Calculated properties

At the DFT (LDA) level, Ir3VY2 [R-3m] shows a mean density of states in a window of roughly ±0.4 eV centred on EF of 0.608 states/eV per atom. At the DFT (PBEsol) level, a (100) slab of TiY8 (thickness ≈ 10 Å, indexed as {110} in the underlying cubic cell) shows a lattice constant a of 4.847 angstrom, a unit-cell parameter b of 10.36 angstrom, a mean nearest-neighbour distance of 3.305 angstrom and a thickness excluding van der Waals radii of 8.561 angstrom.